We ran r2SCAN on HfTiMo intermetallic [Cmcm] and found that its average volume per atom is 18 A^3/atom.